{"compound": "Cs2In2As2O", "space_group": "C2/m", "method": "r²SCAN+rVV10", "V/N [Å3/atom]": 29.3}
{"compound": "KAg4F5", "space_group": "I4/m", "method": "r²SCAN+rVV10", "V/N [Å3/atom]": 15.0}